Computed values

Q: What does r²SCAN+rVV10 shifted to the HSE06 gap give for K2Pb2US6 (C2/m)?
A: The long-wavelength refractive index is 2.45, the electronic contribution to the dielectric constant is 6.02, the n at 589 nm is 2.72, the long-wavelength birefringence is 0.349, the birefringence Δn at 589 nm is 0.555 and the direct absorption onset at α = 1 μm⁻¹ is 2.55 eV.